Computed values

| Crystal | Symmetry | Method | Hill shear modulus [GPa] | Aggregate Young's modulus Y (VRH) [GPa] | Elastic constant C<sub>11</sub> [GPa] | Elastic constant C<sub>12</sub> [GPa] | Elastic constant C<sub>13</sub> [GPa] | Elastic constant C<sub>33</sub> [GPa] |
|---|---|---|---|---|---|---|---|---|
| Sr<sub>2</sub>CuH<sub>6</sub> | P-3m1, no. 164 | SevenNet-0 (machine-learned potential) | 20.81 | 54.86 | 101.8 | 44.60 | 26.70 | 67.82 |